[r2SCAN on HSE06 geometries] m-zirconia, Si_Zr-Ca_Zr associate, charge -1, spin 1/2, about C1 symmetry, nucleus: Si with 4 O at 1.62 to 1.69 Å, part of the defect, 3.0 Å from the atom with the most spin (remark: this charge is never the stable one; the isotropic part lacks core polarization): isotropic part of the ²⁹Si hyperfine tensor = 13.0 MHz, b(²⁹Si) (A∥ = a + 2b) = -0.33 MHz
[r2SCAN+rVV10] adsorbed Ni adatom on a free-standing single puckered layer of GeS (remark: the same atoms are lower as another defect; such values missed their lab check): (+1/0) CTL above the VBM = 0.16 eV, (+1/0) CTL below the CBM = 1.82 eV, vacuum-referenced (+1/0) charge transition level = -5.17 eV, (0/-1) CTL above the VBM = 1.49 eV, (0/-1) CTL below the CBM = 0.49 eV, vacuum-referenced (0/-1) charge transition level = -3.84 eV
[r2SCAN-D4//ωB97X-D3(BJ)] complex of RhH(CH2CHCH2)2 with GeH3CH2CHCH2 formed when Rh(CH2CHCH2)3 and GeH4 exchange ligands in the gas phase, singlet state (remark: not checked against measurements): enthalpy at 298 K with respect to the infinitely separated reactants = -7.1 kJ/mol
[ωB97M-V/SMD//B3LYP-D4] first intermediate in the aqueous cleavage of the Si-C bond of SiF3-CH2SiH3 (a cluster model of SiC or SiCO) by water (helped by ethylenediamine), 3 further explicit waters, etchant at 1 mol/L, associative path; at this point: adduct: Si–C(leaving group) Wiberg bond index = 0.75, net atomic charge of the silicon centre from intrinsic atomic orbitals = 1.89 e, leaving C atom charge (IAO) = -1.12 e, Si-O Wiberg bond order (new bond) = 0.72